DFT results

Crystal; Case; Method; Remark; Oxygen 1s core-level binding energy minus its mean value in the film without defects [eV]
a-InGaZnO4; "O atom (neighbours Ga at 1.81 Å (which has 4 O), Zn at 1.94 Å (4 O), Zn at 2.01 Å (3 O), Zn at 2.46 Å (5 O); 2.49 Å from the defect) at interstitial H (charge -1; as H on metal; nearest metals Zn at 1.7 Å, Zn at 1.8 Å, Ga at 3.0 Å, Ga at 3.0 Å and Zn at 3.2 Å)"; LAK ΔSCF on r2SCAN geometries; "not checked against measurements; a learned potential made the glass; usually not the lowest form at this charge; without the cell's charged background, about 0.2 eV higher per unit of positive charge"; -0.55